Computed values

With r²SCAN, we obtain for V_O near the a-La2O3/a-HfO2 interface (a-La2O3 side, 3.5 Å from interface 1, site with 4 La nearest neighbors) (remark: one site in one model; shallow levels aren't counted; the defect moves or rebonds away from this site; includes a wider rearrangement of the stack; a charge that is stable in HSE06 wasn't tried in r2SCAN; a lower structure may be missing) an energetically favored charge state with the Fermi level at the top of the valence band of amorphous La2O3 of 2 e and a q at E_F = E_CBM of amorphous La2O3 of 0.00 e.
With LAK ΔSCF on r2SCAN geometries, we obtain for a Ga atom (neighbours O at 1.84, 1.88 and 1.90 Å; H at 1.51 Å; nearest metal In at 2.85 Å; 1.51 Å from the defect) at an O vacancy holding one H (charge -1; as H on metal; the missing O was bonded to 1 In and 2 Ga; nearest metals Ga at 1.7 Å, Ga at 1.9 Å, In at 2.2 Å, In at 3.2 Å and Ga at 3.5 Å) in amorphous indium gallium oxide with an atomic In:Ga ratio of 1:2 (remark: not checked against measurements; a learned potential made the glass; the structure isn't a minimum in HSE06; metals trap two of the electrons, and in HSE06 such forms are almost never as stable as charge +1; without the cell's charged background, about 0.2 eV higher per unit of positive charge) a Ga 2p chemical shift in binding energy, referenced to the average of all Ga sites in the defect-free film of -0.42 eV.
Calculations on the reaction Ni(iPr-dad)2(g) + 2 H2(g) + 2 SiH4(g) → NiSi2(s) + 8 C2H4(g) + 4 NH3(g) (iPr-dad: 1,4-diisopropyl-1,4-diazabutadiene) with ωB97M-V with measured sublimation enthalpies and rev-vdW-DF2's formation energy of the solid (remark: this method missed its lab check) yield an enthalpy of reaction at 298 K of 0.61 eV.
With HISS, we obtain for a near-interface hydrogen interstitial in SiO2/4H-SiC(1-100) (host a-SiO2, depth from interface 2: 1.8 Å, bonded neighbors: 1 O at q = +1, 1 C at q = -1) (remark: one site in one model; the H stays a proton, with its electrons on the stack's own atoms; not converged with the cell's size; its depth differs with its charge; the same calculation in HSE06 missed its lab check) a 0/-1 trap level above the valence band edge of 4H-SiC of 1.41 eV.
With ωB97M-V/SMD//B3LYP-D4, we obtain for the second transition state in the aqueous cleavage of the Si-C bond of Si(OH)3-CH2F (a cluster model of a low-k film, as made or after a plasma) by water (3 further explicit waters, in pure water, associative path; at this point: Si-C breaks and 2 H transfers) a Wiberg bond order between the central Si and the leaving C of 0.18, a partial charge on the central Si from IAO population analysis of 1.89 e and a leaving C atom charge (IAO) of -0.52 e.
With LC-ωPBE-D3(BJ)/SMD//B3LYP-D4, we obtain for the aqueous oxidation of the Si-H bond of SiH(SiH3)(OH)-H (a cluster model of silicon) by H2O2 (3 further explicit waters, etchant at 1 mol/L, multistep oxidation) (remark: this method missed its lab check) a maximum Gibbs energy rise from the reactants or any minimum to a later transition state at 25 °C of 140.1 kJ mol⁻¹ and a base-10 logarithm of the per-bond Eyring rate in s⁻¹ at 25 °C and an etchant concentration of 1 mol L⁻¹ of -11.8.
With r²SCAN, we obtain for an O atom (bonded to 2 In and 1 Ga; 3.16 Å from the defect) at an O vacancy holding two H (charge +2; as one H on metal and a hydroxyl; the missing O was bonded to 2 In and 1 Ga; nearest metals In at 2.0 Å, In at 2.1 Å, Ga at 2.8 Å, Ga at 3.0 Å and Ga at 3.4 Å) in a-InGaZnO (In:Ga:Zn = 3:2:1) (remark: not checked against measurements; a learned potential made the glass; without the cell's charged background, about 0.2 eV higher per unit of positive charge; with the core hole its sign may differ) an O 1s XPS binding energy shift (initial-state approximation) referenced to the mean of all O sites in the defect-free film of -0.28 eV and an initial-state O 1s core-level binding energy shift relative to the same atom in the defect-free structure of -0.12 eV.
With r²SCAN, we obtain for a free-standing (0001) nanofilm (thickness 0.72 nm) of tantalum mononitride (P-6m2) (5-atomic-layer slab, Ta termination on both surfaces, ordered F overlayer adsorbed on the upper one at a coverage of 6.7 atoms/nm²) (remark: magnetic here, unlike the bulk, perhaps spuriously; not relaxed again in its lowest spin state) a relaxed interlayer spacing d_1,2 (layers numbered from the top) of 1.424 angstrom, a relaxed interlayer spacing d_2,3 (layers numbered from the top) of 1.460 angstrom and a relaxed interlayer spacing d_3,4 (layers numbered from the top) of 1.410 angstrom.
Calculations on one impact of a neutral 25 eV Ar atom on clean Si(100) surface with the p(2×2) buckled-dimer reconstruction (θ = 75°, impact parameters 1.56 Å to the topmost Si and 1.55 Å to Si at 0.7 Å below the top, T = 0 K, depth z positive into the slab from the highest host atom, z < 0 above it) with r2SCAN molecular dynamics (remark: one trajectory, not a mean) yield an E_k(projectile) at t = 180.9 fs of 20.07 eV.
Calculations on magnesium- and silicon-codoped wurtzite GaN, with 8.33% and 8.33% of cation sites occupied, respectively ((0001)-oriented film at +2% epitaxial strain, biaxial, one Ga40Mg4Si4N48 special quasirandom structure, uniform switching through the hexagonal layered (h-BN-type) phase) with r²SCAN (remark: not checked against measurements) yield an activation barrier for ferroelectric switching of 446.8 meV per formula unit, an energy of the polarization-reversed state with respect to the starting state, for a fixed dopant arrangement of 2.2 meV per formula unit and a P_s along c (ΔP/2) of 126.9 μC/cm2.
With harmonic transition-state theory on RPBE//rev-vdW-DF2, we obtain for the Ru(acac)2(CO)2* → Ru(acac)(CO)2* + acac* step on Ru(10-15) with 10.6 B per 100 Å² preadsorbed (1.69 nm² cell, acac: acetylacetonate) (remark: the barrier may be too high, as the path starts above the reactants' lowest state; the surface itself rearranges; the search may have missed a lower arrangement of the layer; DFT didn't follow the whole path; may be too fast, as any rise to the separated fragments isn't counted) a log10 of the reaction probability per gas-surface collision at 300 °C of -17.2.
Calculations on Tc on Ga's site in beta-Ga2O3 (C2/m) (charge +2, spin 1, on the Ga site with 6 O at a mean 2.00 Å, about C1 symmetry, nucleus: Tc with 6 O at 1.84 to 2.05 Å, part of the defect and with the most spin) with HSE06 (remark: transition-metal guests' couplings missed their lab check; the orbital term is left out, and may be large) yield a principal value of A(⁹⁹Tc) smallest in magnitude of -198 MHz, a principal value of A(⁹⁹Tc) second largest in magnitude of -391 MHz, a principal value of A(⁹⁹Tc) largest in magnitude of -398 MHz and a core-polarization contribution to the ⁹⁹Tc isotropic hyperfine coupling of -82.6 MHz.
Calculations on an O atom (neighbours Zn at 1.80 Å (which has 3 O), Ga at 1.89 Å (4 O), Zn at 1.99 Å (5 O), Zn at 2.16 Å (4 O); 3.59 Å from the defect) at an O vacancy (charge +2; the missing O was bonded to 1 Ga and 3 Zn; nearest metals Zn at 2.5 Å, Zn at 2.7 Å, Zn at 2.8 Å, Zn at 2.9 Å and Ga at 3.0 Å) in amorphous Ga-Zn oxide (Ga:Zn = 1:2) (1 eV broadening, energy scale calibrated to ZnO's measured peak) with r2SCAN with half a core hole (remark: not checked against measurements; a learned potential made the glass; includes a lasting rearrangement of the glass) yield a cross section at the 1st of 3 maxima in the O K-edge NEXAFS spectrum of 1.08 Mb, a σ_abs at O K-edge peak 2 of 3 of 1.08 Mb and an absolute height of the 3rd of 3 oxygen K-edge absorption peaks of 0.43 Mb.
Calculations on the band of the antisymmetric Mo-F stretch of F bonded to Mo (mixed with the Mo-O stretch of OH bonded to Hf and Mo; one mode per cell) at the reacting site after the step O-MoF5* + H2O → O-MoF4(OH)* + HF (earlier: MoF6 binds at O-H and loses F as HF) on HfO2(-111) (monoclinic, hydroxylated, terminal OH 2.3/nm², bridging OH 2.3/nm²) (slab model with a cell area of 1.3 nm²) with GGA-PBEsol (remark: other bonds also changed, which the equation doesn't show; the product may have lower forms) yield an average interatomic distance in the bonds that stretch of 1.875 angstrom.
Calculations on an In atom (bonded to 5 O; 3.40 Å from the defect) at an O vacancy holding one H (charge +1; as H on metal; the missing O was bonded to 2 In and 1 Ga; nearest metals Ga at 2.0 Å, In at 2.1 Å, In at 2.2 Å, In at 3.4 Å and In at 3.6 Å) in amorphous indium gallium oxide with an atomic In:Ga ratio of 2:1 with LAK on r2SCAN geometries (remark: such values missed their lab check, which had only other elements; a learned potential made the glass; includes a lasting rearrangement of the glass) yield a ¹¹⁵In nuclear quadrupole coupling constant (C_Q) of 279 MHz.
With r2SCAN+rVV10, we obtain for the etch step HF(g) → F (on 1 In) + H (on 1 As) (HF splitting its H-F bond, starting over In and As) on bare (110)-oriented InAs substrate (lateral cell size: 1.57 nm²) a dipole change Δμ per cell along the outward surface normal (TS minus starting surface) of -0.10 e Å and a shift in the cell's outward dipole moment in the adsorbed-product state, referenced to the surface before the step of -0.20 e Å.